SrPt2As2 (#14), relaxed using the r2SCAN functional, b the shortest axis and a the longest
functional: r2SCAN + Boltzmann transport with a constant relaxation time
remark: this method missed its lab check on Hall coefficients for a constant mean free path; a component's sign depends on the scattering that is assumed; so anisotropic that a polycrystal's value can lie far from the mean
ordinary Hall coefficient R0 in the weak-field limit at 295 K, averaged over directions (negative for electron-like carriers): 4.85 ×10⁻¹⁰ m³/C

CsCl-type AgCd, r2SCAN-optimized geometry
functional: r2SCAN+SOC + Boltzmann transport with a constant relaxation time
remark: the same calculation in r2SCAN missed its lab check on Hall coefficients for a constant mean free path; the lattice has imaginary phonons at 295 K in one or more functionals; the mean Hall coefficient's sign depends on the scattering that is assumed
ordinary Hall coefficient for ωcτ ≪ 1 at 295 K (RH < 0 for electrons): -0.074 ×10⁻¹⁰ m³/C

MgNi2P (Pnma), r2SCAN structure, axes c < b < a
functional: LAK + Boltzmann transport with a constant relaxation time
remark: the same calculation in r2SCAN missed its lab check on Hall coefficients for a constant mean free path; a component's sign depends on the scattering that is assumed; so anisotropic that a polycrystal's value can lie far from the mean
weak-field ordinary Hall coefficient at 295 K with the magnetic field along the a axis: -2.32 ×10⁻¹⁰ m³/C
initial slope dρ_H/dB of the ordinary Hall resistivity for B ∥ b at 295 K (negative if electron-like): -0.576 ×10⁻¹⁰ m³/C
low-field ordinary Hall coefficient RH at 295 K for B ∥ c: -4.26 ×10⁻¹⁰ m³/C
ordinary Hall coefficient R0 in the weak-field limit at 295 K, averaged over directions (negative for electron-like carriers): -2.39 ×10⁻¹⁰ m³/C

Li2AgPb (#216), r2SCAN-optimized geometry
functional: r2SCAN+SOC + Boltzmann transport with a constant mean free path
remark: the same calculation in r2SCAN missed its lab check
ordinary Hall coefficient for ωcτ ≪ 1 at 295 K (RH < 0 for electrons): 3.03 ×10⁻¹⁰ m³/C

Pd2Be (#139), r2SCAN-optimized geometry
functional: r2SCAN + Boltzmann transport with a constant relaxation time
remark: this method missed its lab check on Hall coefficients for a constant mean free path; a component's sign depends on the scattering that is assumed
weak-field ordinary Hall coefficient at 295 K with the magnetic field along the a axis: -0.724 ×10⁻¹⁰ m³/C
low-field ordinary Hall coefficient RH at 295 K for B ∥ c: -0.145 ×10⁻¹⁰ m³/C
ordinary Hall coefficient R0 in the weak-field limit at 295 K, averaged over directions (negative for electron-like carriers): -0.531 ×10⁻¹⁰ m³/C

Hf5CuSb3 (#193), r2SCAN-optimized geometry
functional: r2SCAN + Boltzmann transport with a constant relaxation time
remark: this method missed its lab check on Hall coefficients for a constant mean free path; so anisotropic that a polycrystal's value can lie far from the mean
weak-field ordinary Hall coefficient at 295 K with the magnetic field along the a axis: 4.78 ×10⁻¹⁰ m³/C
low-field ordinary Hall coefficient RH at 295 K for B ∥ c: -20.6 ×10⁻¹⁰ m³/C
ordinary Hall coefficient R0 in the weak-field limit at 295 K, averaged over directions (negative for electron-like carriers): -3.68 ×10⁻¹⁰ m³/C

tetragonal WB, r2SCAN-optimized geometry
functional: LAK + Boltzmann transport with a constant relaxation time
remark: the same calculation in r2SCAN missed its lab check on Hall coefficients for a constant mean free path
weak-field ordinary Hall coefficient at 295 K with the magnetic field along the a axis: -1.14 ×10⁻¹⁰ m³/C
low-field ordinary Hall coefficient RH at 295 K for B ∥ c: -0.476 ×10⁻¹⁰ m³/C
ordinary Hall coefficient R0 in the weak-field limit at 295 K, averaged over directions (negative for electron-like carriers): -0.920 ×10⁻¹⁰ m³/C

Mg3Au (#165), r2SCAN-optimized geometry
functional: r2SCAN+SOC + Boltzmann transport with a constant mean free path
remark: the same calculation in r2SCAN missed its lab check; a component's sign depends on the scattering that is assumed
weak-field ordinary Hall coefficient at 295 K with the magnetic field along the a axis: 1.08 ×10⁻¹⁰ m³/C
low-field ordinary Hall coefficient RH at 295 K for B ∥ c: 2.09 ×10⁻¹⁰ m³/C
ordinary Hall coefficient R0 in the weak-field limit at 295 K, averaged over directions (negative for electron-like carriers): 1.42 ×10⁻¹⁰ m³/C

Nb3Al2C (#213), r2SCAN-optimized geometry
functional: PBEsol + Boltzmann transport with a constant mean free path
remark: the same calculation in r2SCAN missed its lab check
ordinary Hall coefficient for ωcτ ≪ 1 at 295 K (RH < 0 for electrons): -14.4 ×10⁻¹⁰ m³/C

Li2PtGa (#216), r2SCAN-optimized geometry
functional: PBEsol + Boltzmann transport with a constant relaxation time
remark: the same calculation in r2SCAN missed its lab check on Hall coefficients for a constant mean free path; the mean Hall coefficient's sign depends on the scattering that is assumed
ordinary Hall coefficient for ωcτ ≪ 1 at 295 K (RH < 0 for electrons): 0.618 ×10⁻¹⁰ m³/C

NaAlGe (#129), r2SCAN-optimized geometry
functional: r2SCAN + Boltzmann transport with a constant relaxation time
remark: this method missed its lab check on Hall coefficients for a constant mean free path; so anisotropic that a polycrystal's value can lie far from the mean
weak-field ordinary Hall coefficient at 295 K with the magnetic field along the a axis: 135 ×10⁻¹⁰ m³/C
low-field ordinary Hall coefficient RH at 295 K for B ∥ c: -55.2 ×10⁻¹⁰ m³/C
ordinary Hall coefficient R0 in the weak-field limit at 295 K, averaged over directions (negative for electron-like carriers): 71.4 ×10⁻¹⁰ m³/C

Re3Ge7 (#63), r2SCAN-relaxed structure, a < b < c
functional: HSE06 + Boltzmann transport with a constant mean free path
remark: the same calculation in r2SCAN missed its lab check; so anisotropic that a polycrystal's value can lie far from the mean
weak-field ordinary Hall coefficient at 295 K with the magnetic field along the a axis: -39.7 ×10⁻¹⁰ m³/C
initial slope dρ_H/dB of the ordinary Hall resistivity for B ∥ b at 295 K (negative if electron-like): 1.05 ×10⁻¹⁰ m³/C
low-field ordinary Hall coefficient RH at 295 K for B ∥ c: 1.38 ×10⁻¹⁰ m³/C
ordinary Hall coefficient R0 in the weak-field limit at 295 K, averaged over directions (negative for electron-like carriers): -12.4 ×10⁻¹⁰ m³/C

PbTaSe2 (#187), r2SCAN-optimized geometry
functional: PBEsol + Boltzmann transport with a constant mean free path
remark: the same calculation in r2SCAN missed its lab check; the lattice has imaginary phonons at 295 K in one or more functionals; a component's sign depends on the scattering that is assumed; so anisotropic that a polycrystal's value can lie far from the mean
weak-field ordinary Hall coefficient at 295 K with the magnetic field along the a axis: 5.08 ×10⁻¹⁰ m³/C
low-field ordinary Hall coefficient RH at 295 K for B ∥ c: 3.47 ×10⁻¹⁰ m³/C
ordinary Hall coefficient R0 in the weak-field limit at 295 K, averaged over directions (negative for electron-like carriers): 4.54 ×10⁻¹⁰ m³/C

NiHg4 (#229), r2SCAN-optimized geometry
functional: LAK + Boltzmann transport with a constant mean free path
remark: the same calculation in r2SCAN missed its lab check
ordinary Hall coefficient for ωcτ ≪ 1 at 295 K (RH < 0 for electrons): 7.54 ×10⁻¹⁰ m³/C

Sc2Ir (#227), r2SCAN-optimized geometry
functional: LAK + Boltzmann transport with a constant relaxation time
remark: the same calculation in r2SCAN missed its lab check on Hall coefficients for a constant mean free path
ordinary Hall coefficient for ωcτ ≪ 1 at 295 K (RH < 0 for electrons): -5.29 ×10⁻¹⁰ m³/C

Zr5CuBi3 (#193), r2SCAN-optimized geometry
functional: HSE06 + Boltzmann transport with a constant relaxation time
remark: the same calculation in r2SCAN missed its lab check on Hall coefficients for a constant mean free path; so anisotropic that a polycrystal's value can lie far from the mean
weak-field ordinary Hall coefficient at 295 K with the magnetic field along the a axis: 3.92 ×10⁻¹⁰ m³/C
low-field ordinary Hall coefficient RH at 295 K for B ∥ c: -9.35 ×10⁻¹⁰ m³/C
ordinary Hall coefficient R0 in the weak-field limit at 295 K, averaged over directions (negative for electron-like carriers): -0.507 ×10⁻¹⁰ m³/C